Calculated properties

Formula, Symmetry, Functional, Mass of O2 liberated in step 1 per unit mass of starting material [%]
Na2Li2PbO4, Cmcm, r2SCAN, 4.8
Ra2PbO4, C2/m, r2SCAN, 2.2
RaBa2(O2)3, I4/mmm, r2SCAN, 5.4
Ra3BaCo4O12, P-6m2, r2SCAN+U, 1.3